First-principles data

According to r2SCAN+U+rVV10, RbKMnCl6 (P312, No. 149) has a me* in the ab plane of 13 mₑ and an electron m* (∥ c) of 5.6 mₑ.
According to r²SCAN, Cs3HoNb2O8 (P-3m1, No. 164) has a me* in the ab plane of 0.82 mₑ and an electron m* (∥ c) of 2.5 mₑ.
According to r2SCAN+rVV10, Bi2ScS4Br (C2/m) has an effective electron mass in the b direction of 0.38 mₑ, an electron effective mass in a direction tilted 6 degrees from the a axis of 1.4 mₑ and an electron effective mass at 6° from the normal to the ab plane of 2.3 mₑ.
According to r²SCAN, K2Pb(OH)6 (R-3, No. 148) has a me* in the ab plane of 0.54 mₑ and an electron m* (∥ c) of 0.46 mₑ.
At the r2SCAN+rVV10 level, Rb2LiBaBr5 (Cmc2_1, No. 36) shows an electron effective mass along the a axis of 0.52 mₑ, an electron m* (∥ c) of 0.86 mₑ and an effective electron mass in the b direction of 21 mₑ.
At the r2SCAN+rVV10 level, RbKAgCl3 (P2_1/m, No. 11) shows an effective electron mass in the b direction of 0.51 mₑ, an electron effective mass along a direction 2° from [001] of 0.85 mₑ and an effective electron mass at 2° to the a* axis of 1.3 mₑ.
At the r2SCAN+rVV10 level, Cs3LaPu2Te6 (C2/m, No. 12) shows an electron effective mass along the a axis of 16 mₑ and an effective electron mass in the b direction of 24 mₑ.
According to r2SCAN+rVV10, HgCd2Se3 (Cc, No. 9) has an electron effective mass at 18° from the normal to the ab plane of 0.057 mₑ and an effective electron mass m*e (⊥ to that direction) of 0.058 mₑ.
According to r2SCAN+rVV10, CsGdCdTe3 (Cmcm, No. 63) has an electron m* (∥ c) of 23 mₑ and an electron effective mass along the a axis of 40 mₑ.
At the r²SCAN level, BaSb2B4O12 (C2/c, No. 15) shows an effective electron mass in the b direction of 0.61 mₑ, an electron effective mass along a direction 15° from [001] of 0.63 mₑ and an effective electron mass at 15° to the a* axis of 1.0 mₑ.
At the r²SCAN level, BaAu2(SO4)4 (C2/m, No. 12) shows a me* at 9° from [101] of 13 mₑ and an effective electron mass in the b direction of 16 mₑ.
At the r²SCAN level, PtInF7 (P2_1/c, No. 14) shows an electron effective mass along a direction 2° from [001] of 0.77 mₑ, an effective electron mass in the b direction of 1.1 mₑ and an effective electron mass at 2° to the a* axis of 1.8 mₑ.
According to r2SCAN+U, Bi2NiMnO6 (C2/c, No. 15) has an electron effective mass along a direction 9° from [001] of 0.63 mₑ, an effective electron mass at 9° to the a* axis of 0.64 mₑ and an effective electron mass in the b direction of 0.68 mₑ.
At the r2SCAN+U level, Ba2LaFeO5 (P2_1/c, No. 14) shows an effective electron mass in the b direction of 5.3 mₑ, an effective electron mass at 13° to the a* axis of 24 mₑ and an electron effective mass along a direction 13° from [001] of 42 mₑ.
At the r2SCAN+rVV10 level, C8H6AgNO2 (P2_1/c, No. 14) shows an effective electron mass in the b direction of 3.7 mₑ, a me* at 16° from [101] of 5.7 mₑ and a me* at 6° from [10−1] of 14 mₑ.
According to r2SCAN+rVV10, K2CdBr2F2 (I4/mmm, No. 139) has a me* in the ab plane of 0.52 mₑ and an electron m* (∥ c) of 0.36 mₑ.
According to r²SCAN, Ti2Ni2GaBi (I-42d, No. 122) has a me* in the ab plane of 0.78 mₑ and an electron m* (∥ c) of 1.5 mₑ.
At the r²SCAN level, ilmenite-type NaMgCl3 shows a me* in the ab plane of 0.39 mₑ and an electron m* (∥ c) of 0.40 mₑ.
According to r²SCAN, Sr2GeO4 (Ama2, No. 40) has an effective electron mass in the b direction of 0.40 mₑ, an electron m* (∥ c) of 0.42 mₑ and an electron effective mass along the a axis of 0.44 mₑ.
At the r2SCAN+rVV10 level, BiS2 (P2_1, No. 4) shows an effective electron mass in the b direction of 0.16 mₑ, an electron effective mass in a direction tilted 4 degrees from the a axis of 0.41 mₑ and an electron effective mass at 4° from the normal to the ab plane of 0.45 mₑ.
At the r²SCAN level, LaYO2(CN2) (P3m1, No. 156) shows a me* in the ab plane of 1.3 mₑ and an electron m* (∥ c) of 7.9 mₑ.
At the r²SCAN level, CsAl3(Se2O5)3(SeO3)2 (P-62c, No. 190) shows a me* in the ab plane of 7.7 mₑ and an electron m* (∥ c) of 3.5 mₑ.
At the r2SCAN+U level, InGeMoO6 (P4_2nm, No. 102) shows a me* in the ab plane of 1.7 mₑ and an electron m* (∥ c) of 31 mₑ.
According to r²SCAN, Ca3PdAs2 (Pnma, No. 62) has an effective electron mass in the b direction of 0.65 mₑ, an electron m* (∥ c) of 0.67 mₑ and an electron effective mass along the a axis of 1.5 mₑ.
At the r2SCAN+rVV10 level, Gd4OsCl4 (C2/c, No. 15) shows an electron effective mass at 2° from the normal to the ab plane of 2.0 mₑ, an electron effective mass in a direction tilted 2 degrees from the a axis of 15 mₑ and an effective electron mass in the b direction of 36 mₑ.
At the r2SCAN+U+rVV10 level, GdMnCl6 (C2, No. 5) shows a me* at 7° from [101] of 2.2 mₑ, an effective electron mass in the b direction of 3.5 mₑ and a me* at 4° from [10−1] of 5.1 mₑ.
According to r2SCAN+rVV10, Rb2YUTe4 (P2/m) has an effective electron mass in the b direction of 0.28 mₑ, a me* at 7° from [101] of 0.58 mₑ and an effective mass of electrons in the [10−1] direction of 1.4 mₑ.
At the r²SCAN level, Rb2Pd3S4 (Fmmm, No. 69) shows an electron effective mass along the a axis of 0.68 mₑ, an electron m* (∥ c) of 1.2 mₑ and an effective electron mass in the b direction of 2.0 mₑ.
At the r²SCAN level, CaMg5S6 (C2/m) shows an effective electron mass at 4° to the a* axis of 0.44 mₑ, an electron effective mass along a direction 4° from [001] of 0.45 mₑ and an effective electron mass in the b direction of 0.55 mₑ.
At the r2SCAN+U level, Na2MoReO6 (P2_1/c, No. 14) shows an electron effective mass at 2° from the normal to the ab plane of 1.4 mₑ, an electron effective mass in a direction tilted 2 degrees from the a axis of 3.5 mₑ and an effective electron mass in the b direction of 3.5 mₑ.
According to r²SCAN, Ba6Lu2W3O18 (R-3m, No. 166) has a me* in the ab plane of 1.2 mₑ.
At the r2SCAN+U level, Ca4FeGa3O10 (P2_1/c, No. 14) shows an electron effective mass along the a axis of 44 mₑ and an effective electron mass in the b direction of 46 mₑ.